At the PBE level, M'-type yttrium tantalate (under 2.5 GPa) (remark: doubtful) shows an electron effective mass of 1.77 electron masses.
According to PBEsol+D3(BJ), Al4PAs3 (Amm2) has an electron effective mass of 0.29 electron masses.
At the r2SCAN level, GeSc2Se2Te2 (I-4m2) (+2% biaxial strain in the (001) plane, other dimensions held) shows an electron effective mass of 0.54 electron masses.
According to GLLB-SC, Cs2BaPbCl6 (P4/mmm) (at 6 GPa) has an electron effective mass of 0.34 electron masses.
At the r2SCAN level, MgZnHgTe3 (Imm2) shows an electron effective mass of 0.10 electron masses.
At the GLLB-SC level, GeSi2N4 (P21/m) (+3% biaxial strain in the (001) plane) shows an electron effective mass of 0.38 electron masses.
At the r2SCAN level, orthorhombic ordered Hf0.5Zr0.25Ti0.25O2 (#25) (under 3 GPa) (remark: doubtful) shows an electron effective mass of 3.32 electron masses.
At the PBEsol level, a two-dimensional structure of SnPtS4 shows an electron effective mass of 0.50 electron masses.
According to PBEsol, matlockite-type SrFBr (#129) (under uniaxial strain of -1% in the [110] direction) has an electron effective mass of 0.32 electron masses.
At the GLLB-SC level, monoclinic silicon dioxide (SiO2) (#5) (under uniaxial strain of -3% in the [010] direction) shows an electron effective mass of 0.64 electron masses. As measured, SiO2 (amorphous) has an electron mass of 0.5 m_e (film, tunnelling effective mass, thermally grown thin oxide, Fowler-Nordheim tunnelling).
According to r2SCAN, rhombohedral ordered Mg0.5Cd0.5Ge0.5Si0.5O3 (#146) (under biaxial strain of +1.5% in the (0001) plane) has an electron effective mass of 0.31 electron masses.
According to revTPSS, InAlN2 (Cm) has an electron effective mass of 0.15 electron masses.
According to PBE, C2Si3O10 (C2) has an electron effective mass of 0.66 electron masses.
According to PBE, a two-dimensional structure of ZrPtS2Se2 has an electron effective mass of 0.48 electron masses.
According to PBE, orthorhombic Mg6As2BiSb (#40) (remark: doubtful: the gap is so narrow that the bands may be inverted) has an electron effective mass of 0.08 electron masses.
At the PBE level, monoclinic Sc2AlN3 (#12) shows an electron effective mass of 0.24 electron masses.
According to PBEsol, monoclinic InGa3Al2P6 (#6) (remark: doubtful) has an electron effective mass of 0.30 electron masses.
According to LDA, anatase-type ZrO2 (I41/amd) (-1% biaxial strain in the (110) plane) has an electron effective mass of 0.56 electron masses.
At the PBEsol level, MgSO4 (I-4) shows an electron effective mass of 0.60 electron masses.
According to r2SCAN, rhombohedral Ba2BiTaO6 (-3% (0001) biaxial strain, out-of-plane dimension fixed) has an electron effective mass of 0.51 electron masses.
According to GFN1-xTB (tight binding), hexagonal AlB5N6 (#189) (remark: doubtful) has an electron effective mass of 1.22 electron masses.
According to PBE, hexagonal ordered YIn0.5Ga0.5O3 (#187) has an electron effective mass of 0.37 electron masses.
At the PBEsol level, a two-dimensional structure of GaAlO3 shows an electron effective mass of 0.40 electron masses.
According to WC, orthorhombic Sr2BiNbO6 (#38) has an electron effective mass of 2.78 electron masses.
At the PBE level, Sn4S5Se3 (R3m) (-1.6% biaxial strain in the (0001) plane) shows an electron effective mass of 0.29 electron masses.
According to rev-vdW-DF2, orthorhombic tin(II) sulfide (SnS) (#63) (keeping the SnSe lattice) has an electron effective mass of 0.16 electron masses. As measured, unstrained SnS (orthorhombic, Pnma) has an electron mass of 0.45 m_e (density-of-states).
At the LDA level, monoclinic Mg3SiGe2N6 (#12) (remark: doubtful) shows an electron effective mass of 0.43 electron masses.
At the LDA level, tetragonal MgPbO2 (#99) shows an electron effective mass of 0.35 electron masses.
At the LDA level, wurtzite MgO (P63mc) (+3% biaxial strain in the (11-20) plane) shows an electron effective mass of 0.33 electron masses.
According to LDA, tetragonal Zr3Si5C8 (#81) (+1.5% (100) biaxial strain, out-of-plane dimension fixed) has an electron effective mass of 0.46 electron masses.
At the PBEsol level, PbBi2TiO6 (R3) (+2% biaxial strain in the (0001) plane) shows an electron effective mass of 0.82 electron masses.
According to PBE, InAlPAs (Pmm2) has an electron effective mass of 0.11 electron masses.